DFT results

HfO2(-111) (monoclinic, hydroxylated, 2.3 terminal OH nm⁻² + 2.3 bridging OH nm⁻²), Cl atom (bonded to Al) of intact adsorbed AlCl3, adsorbate coverage of 0.76 per nm²
functional: r²SCAN ΔSCF on r²SCAN+rVV10 geometries
remark: its lab check passed, but had no case like this
Cl 2p3/2 XPS binding energy referred to the vacuum level of the surface before adsorption and calibrated to a single measured peak: 202.92 eV

substitutional nitrogen impurity (N_O) in an amorphous oxide of In and Zn in the atomic ratio 1:3, on the O site with neighbors In (2.08 Å), In (2.11 Å), Zn (2.15 Å) and In (2.35 Å) in the pristine host
functional: HISS
remark: a learned potential made the glass; not checked against measurements, and a related check on crystals missed; one site in one model
E_CBM - E(+/-): 0.34 eV
E(+/-) - E_VBM: 2.68 eV

wurtzite gallium(III) nitride, interstitial tungsten, lowest-energy configuration for each charge state
functional: DFT-r2SCAN
remark: not checked against measurements
relaxation volume of the defect with charge +3, electron chemical potential at the VBM: 22.2 Å3
ΔV_rel (q = +3, E_F = E_C): 39.3 Å3
∂E^f/∂ε_biax, (001) plane, tensile ε > 0, q = +3, E_F = VBM: -514 meV/%
rate of change of the formation energy with uniaxial-stress tensile strain along [100], q = +3, Fermi energy at the valence band edge, lowest value over orientations: -188 meV/%
upper limit over orientations of the formation energy vs. tensile strain slope, uniaxial stress along [100], charge +3, Fermi energy at the valence band edge: -166 meV/%

Si(100)-(2×1) with one OH and one H coadsorbed on each dimer in a non-alternating arrangement along the row, Hf atom (in C6H16HfN2; bonded to 2 N, and to 2 O of the surface) of the adsorbed product of the step O-H* + O-Hf(NEtMe)3* → (O)2Hf(NEtMe)2* + HNEtMe (earlier: Hf(NEtMe)4 binds at O-H and loses NEtMe as HNEtMe), adsorbate coverage of 0.85 per nm²
functional: HSE06 ΔSCF on r²SCAN+rVV10 geometries
remark: not checked against measurements; the product may have lower forms; less sure, as electrons probably drifted into a level that the hole pulls down; less sure for a transition metal in a compound
chemical shift of the Hf 4f7/2 binding energy relative to hafnium bonded to 4 nitrogen atoms in gaseous tetrakis(ethylmethylamido)hafnium: 0.13 eV

gaseous Ni(MeCp)H, name: hydrido(methylcyclopentadienyl)nickel
functional: ωB97M-V//ωB97X-D3(BJ)
remark: not checked against measurements
adiabatic ionization energy (AIE): 7.67 eV
vertical detachment energy (VDE) of the anion: 1.53 eV

surface reaction MoF6(ads) + Al(ads) → MoF5(ads) + AlF(ads) on Mo(111)
functional: rev-vdW-DF2
remark: further bonds break past the saddle
Mo–F distance in the transition state, breaking bond: 2.18 Å
forming F-Al bond distance at the TS: 2.54 Å
transition-state imaginary-mode wavenumber with immobile slab atoms, sign dropped: 62 1/cm
net adsorbate charge at the transition state from Bader analysis: -1.04 e
zero-point energy contribution to the forward activation barrier: 0.02 eV

SiN(CH3)2* → N(CH3)2* + Si* on the (10-12) face of NbSi2 terminated by Si
functional: rev-vdW-DF2
remark: this method missed its lab check; a lower path, on which other bonds change too, may exist
E_a from the adsorbed reactant: 0.82 eV

amorphous Al2O3 on amorphous InGaZn4O7, O atom (bonded to 1 H at 0.96 Å, 2 Zn at 1.96 to 2.09 Å and 1 In at 2.22 Å; bonded to the added H; 2.9 Å into the amorphous InGaZn4O7 from the interface) at Si on Zn's site with added H (charge +3; 2.3 Å into the amorphous InGaZn4O7 from the interface) in a stack
functional: HSE06 ΔSCF
remark: atoms' shifts narrowly missed their lab check; one small model of the interface; includes a wider rearrangement of the stack
core-level shift (CLS) of O 1s from its mean binding energy inside the pristine (defect-free) amorphous InGaZn4O7: 2.37 eV

amorphous Si3N4 with 4.3 NH2 and 4.3 NH per nm², reaction N-H* + SiH3(NiPr2) → N-SiH3* + HNiPr2 (SiH3(NiPr2) = (diisopropylamino)silane), 1.16 nm² cell, gas at 10 Pa
functional: transition-state theory on ωB97M-V//r²SCAN+rVV10
remark: r2SCAN+rVV10 missed its lab check on sticking probabilities; a lower path may exist; its edge-sharing tetrahedra may be unusually reactive; one patch of a glass that a learned potential made; the slab has a lower form
Arrhenius activation energy of the reaction from the adsorbed state at 250 °C: 1.25 eV
log10 k_fwd (k_fwd in s⁻¹, adsorbed reactant) at 250 °C: -0.6
log10 of the backward rate constant (s⁻¹) at 250 °C: -3.1
log10 of the fraction of impinging molecules that react at 250 °C: -11.9

In-Ga-Zn oxide (amorphous, 10:1:1 metal atomic ratio), O atom (bonded to 1 In and 2 Ga at 1.82 to 2.20 Å), melt-quench model no. 1, without defects
functional: LAK on r²SCAN geometries
remark: such values missed their lab check; a learned potential made the glass
C_Q(¹⁷O): 4.39 MHz

Cu single atom on defective free-standing 1H-MoSe2 monolayer with a four-atom vacancy (1 Mo + 3 neighbouring Se) cut from the upper side
functional: rev-vdW-DF2 on r²SCAN+rVV10 geometries
remark: not checked against measurements; leaving the opening costs more
energy barrier for penetration through the sheet from above, measured from the landing site: 0.07 eV
crossing barrier from the lower face to the upper face, with the landed adatom as initial state: 0.00 eV

the reaction CH2N* → CH2* + N* on Al-terminated Al3Ta(110)
functional: r²SCAN+rVV10//rev-vdW-DF2
remark: not checked against measurements
reaction energy relative to isolated adsorbed species, without coadsorbate interactions: -0.06 eV

the transition state of the gas-phase oxidative addition MoI4 + NH3 → MoH(NH2)I4, triplet path
functional: ωB97X-D3(BJ)
imaginary frequency magnitude: 418 1/cm
net charge of the first reactant fragment from Hirshfeld population analysis: -0.11 e
net spin population (α − β) on the first reactant moiety: 1.25

pristine (100) surface of TiN, inhibitor layer of butylphosphonic acid (bound by BuPO3H2 → PC4H10O3* + ½ H2), 1.78 nm² surface unit cell
functional: rev-vdW-DF2//r²SCAN+rVV10
remark: r2SCAN+rVV10 missed its lab check on layers' densities and losses; its electronic state is in doubt
saturation coverage θ_sat (filled until no sites remain or further molecules gain over 2.0 eV less than the first): 5.6 molecules per nm²

bixbyite indium sesquioxide, substitutional aluminum on the indium site, charge +1, spin 1/2, on the In site with 6 O at a mean 2.19 Å, about C2 symmetry, nucleus: In with 6 O at 2.17 to 2.25 Å, 4.84 Å from the atom with the most spin, mean of 2 alike
functional: PBEsol on HSE06 geometries
remark: the isotropic part lacks core polarization
Fermi contact hyperfine parameter a of ¹¹⁵In: -8.04 MHz
b(¹¹⁵In) (A∥ = a + 2b): 0.44 MHz

AlCl2I* → AlClI* + Cl* on Al/Ni-terminated NiAl(110)
functional: r²SCAN+rVV10//rev-vdW-DF2
remark: the same calculation in rev-vdW-DF2 missed its lab check; a pose with a barely broken bond is lower
E_a from the adsorbed reactant: 0.50 eV

monoclinic zirconium oxide (#14), substitutional lithium on the zirconium site, lowest-energy configuration for each charge state
functional: DD-r²SCAN
remark: a doubtful state; not checked against measurements
relaxation volume of the defect with charge 0: 4.3 Å3

elementary step CHNH* + * → CNH* + H* on W(110)
functional: harmonic transition-state theory on optB88-vdW//rev-vdW-DF2
remark: the same calculation in rev-vdW-DF2 missed its lab check on barriers
200 °C forward rate constant, log10(k/s⁻¹): 1.7
300 °C forward rate constant, log10(k/s⁻¹): 3.7
400 °C forward rate constant, log10(k/s⁻¹): 5.1
log10 of the backward rate constant in site⁻¹ s⁻¹ at 300 °C and unit coverages: 3.0

ruthenium monosilicide (#221), freestanding 0.57-nm-diameter nanowire oriented along the [100] direction, 6 atoms/cell, cell formula Ru3Si3
functional: RPBE on rescaled r²SCAN geometries
DOS at E_F: 0.470 states/(eV atom)

a 2-atom Cu cluster on monolayer MoSe2, unreacted with the surface
functional: rev-vdW-DF2
remark: the same calculation in r2SCAN+rVV10 missed its lab check
energy of the heaped or upright form less the flat-lying form: -0.10 eV

a regular In-O bond near the interface of amorphous HfO2 on amorphous In2O3, 0.5 Å into the amorphous In2O3 from interface 1, total charge 0, reaction: among the atoms of In-O + H2, a step that breaks In-O, In-O, In-O, In-O, In-O, In-O and H-H and forms In-O, In-O, In-O, In-H, In-H, In-O, In-O, In-O and O-H
functional: r²SCAN + harmonic transition-state theory
remark: one path at one site in one model; a more direct path may be much lower; only H's modes are counted; no tunnelling; not checked against measurements
deuterium kinetic isotope effect (k_H/k_D) on the forward rate constant at 125 °C: 1.9
deuterium kinetic isotope effect (k_H/k_D) on the forward rate constant at 400 °C: 1.8
kinetic isotope effect on the reverse rate constant, k_H/k_D, at 125 °C: 2.1
kinetic isotope effect on the reverse rate constant, k_H/k_D, at 400 °C: 1.7

wurtzite-type AlN, stress-free, single domain
functional: DFT-r2SCAN
elastic stiffness coefficient c11 (Voigt notation): 407 GPa
elastic stiffness coefficient c12 (Voigt notation): 138 GPa
elastic stiffness coefficient c13 (Voigt notation): 105 GPa
elastic stiffness coefficient c33 (Voigt notation): 384 GPa
elastic stiffness coefficient c44 (Voigt notation): 123 GPa

5-layer stack of MoS2 in AbA BcB CaC AcA BaB stacking, stacking listed bottom to top, anions in uppercase
functional: r²SCAN+rVV10
remark: not checked against measurements
K-point conduction-band minimum (CBM) measured from the upper-surface vacuum level: -4.439 eV
layer-projected weight of the conduction band minimum (CBM) on layer 1 from the bottom: 100 %
layer-projected weight of the conduction band minimum (CBM) on layer 2 from the bottom: 0.00 %
layer-projected weight of the conduction band minimum (CBM) on layer 3 from the bottom: 0.00 %
layer-projected weight of the conduction band minimum (CBM) on layer 4 from the bottom: 0.00 %
layer-projected weight of the conduction band minimum (CBM) on layer 5 from the bottom: 0.00 %

WC-type tantalum mononitride, vacancy-mediated manganese diffusion on the tantalum sublattice, path: the lowest for long-range travel within one plane
functional: DFT-PBEsol
remark: not checked against measurements
diffusion barrier: 3.18 eV
migration volume ΔV_m = ∂E_m/∂P: 2.9 Å3
dE_m/dε for in-plane biaxial strain, (001) plane (ε > 0 in tension): -156 meV/%
smallest signed change in migration barrier per unit tensile strain over all orientations, uniaxial stress along [100]: -108 meV/%
highest change in migration barrier per unit tensile strain over all orientations, uniaxial stress along [100]: 51 meV/%